Calculated properties

We ran PBE+U on Ag$_{2}$B$_{2}$Fe$_{2}$O$_{7}$ (Cc) and found that its a is 5.102 angstrom, its b is 8.966 angstrom, its c-axis lattice parameter is 16.82 angstrom and its ∠(a, c) of the conventional cell is 97.40 degrees. We ran MACE-MPA-0 (machine-learned potential) on Al$_{2}$GaIn$_{3}$N$_{6}$ (Cm) (+1.2% biaxial strain in the (001) plane) and found that its average volume per atom is 14 Å^3/atom. When AsNbO$_{5}$ (P4/nmm) (+1% uniaxial strain along [110]) is calculated with PBE, the electron effective mass is 0.49 m_0. We ran PBEsol on AgLaOSe (I4$_{1}$md) and found that its average volume per atom is 20 Å^3/atom. When a two-dimensional crystal of In$_{3}$SSe$_{2}$ (+0.5% biaxial strain in its plane) is calculated with HSE06@PBE (remark: doubtful), the electron affinity (EA) is 4.3 eV. We ran PBE+U on Na3Mn2F7 (I4/mmm) and found that its largest local spin magnetic moment μ$_{spin}$ is 4.640 Bohr magnetons. We ran GW (G0W0@PBE) on Cl$_{4}$Zr (P2/c) and found that its calculated E$_{g}$ is 5.9 eV. When ordered InSe$_{0.75}$S$_{0.25}$ (P3m1) is calculated with PBEsol+D3 (remark: doubtful: the gap is so narrow that the bands may be inverted), the electron effective mass is 0.07 m_0. We ran PBEsol on Mo2CrN3 (R-3c) and found that its average volume per atom is 9 Å^3/atom. We ran PET-OMat-S (machine-learned potential) on Co$_{2}$GePt$_{2}$Si$_{3}$ (Pm) and found that its frequency of the lowest Γ-point optical mode (negative values denote imaginary frequencies) is 85.00 cm⁻¹. We ran PBEsol on S$_{4}$SnV (Cmmm) (at 3 GPa) and found that its net magnetic moment μ is 0.2 μB/atom. When TiV (Cmmm) is calculated with PBE, the DOS within ~0.2 eV of E$_{F}$ is 2.078 states/eV per atom, the Fermi velocity averaged over the Fermi surface is 2.945 10⁵ m/s and the E − E(P$\bar{6}$m2) is -81.00 meV/atom.